formula, symmetry, case, functional, result
cubic lead(II) zirconate, -, -, WC, theoretical lowest direct bandgap 2.356 eV
LiLa2FeO6, R-3, +1.2% biaxial strain in the (0001) plane, r²SCAN, hole effective mass (harmonic mean over directions) 1.297 m_0; highest spin magnetic moment among all atomic sites 2.560 μ_B; strain energy 2.066 meV per atom; average in-plane stress (tensile positive) 2.774 GPa